Simulation summary

crystal	symmetry	case	experiment	method	result
(111)-oriented Cu2In3Sn surface	Fmm2, #42	-	-	PBEsol	surface formation energy 0.70 J m-2
CsHgGaTe3	C2/c, #15	temperature: 300	-	Boltzmann equation in PET-MAD, on a structure that the potential relaxed and DFT didn't	wave-like tunneling fraction of κL at 300 K from the Boltzmann transport equation with a machine learning potential 30.44 %; fractional four-phonon scattering rate Γ4/Γ_tot of heat-carrying phonons at 300 K from the Boltzmann transport equation (BTE) using an ML interatomic potential 12.8 %; thermal-conductivity-weighted median phonon mean free path at 300 K from the BTE with a machine-learning interatomic potential 19.2 nm; κ_lat (a axis, 300 K, MLIP-BTE) 0.42 W/m·K; lattice thermal conductivity along the b axis at 300 K from the Boltzmann transport equation with a machine-learning potential 0.42 W/m·K; c-axis lattice thermal conductivity at 300 K from the Boltzmann transport equation with a machine-learned potential 0.23 W/m·K
CuZnAuSiTe4	I-4	temperature: 600, bands: hse06, carriers: holes, doping: 19	-	strained cells' stresses (r2SCAN)	longitudinal (P-wave) modulus fed into AMSET 87 GPa
Be3Sn2P4Se	Cmc21, #36	-	-	r2SCAN	heat of formation -0.40 eV atom⁻¹
Li7V2O6F3	C2/m, #12	-	-	r2SCAN+U	compression modulus 101 GPa
Cs2NaNi3RhTe6	R-3m	-	-	HSE06	computed minimum direct energy gap 1.21 eV
GaS	P-3m1, #164	-	GaS (P63/mmc): bulk modulus = 37 GPa	r2SCAN	compression modulus 24 GPa
NaMoO2	P-1	temperature: 900, bands: hse06, carriers: electrons, doping: 19	-	r2SCAN's bands fitted to HSE06's (with spin-orbit coupling)	HSE06 band gap of the underlying bands, including spin–orbit coupling 1.82 eV